HSE06 hybrid DFT gives a H interstitial defect in amorphous WO3 (avg. over sites, E_F = 0 at the VBM, H2 molecule reference) (remark: this method failed its lab check; a learned potential made the glass; the carrier often lies away from the defect) an E_f (q = 0) of -0.48 eV and an E_f (q = -1) of 3.02 eV.
r2SCAN meta-GGA gives Ni incorporated on the Zn site in amorphous InGaZnO4 (E_F = E_VBM, μ_Ni = E(fcc Ni), μ_Zn = E(hcp Zn), energies per atom, average over sites) (remark: the same calculation in HSE06 failed its lab check; a learned potential made the glass) an E_f (q = +1) of 0.64 eV and an E_f (q = 0) of 1.25 eV.
r2SCAN meta-GGA predicts that a vacant N site in amorphous Al3NO3 (avg. over sites, E_F = 0 at the VBM, N2 molecule reference) (remark: the same calculation in HSE06 failed its lab check in oxides; a learned potential made the glass) has an E_f (q = +3) of -2.66 eV.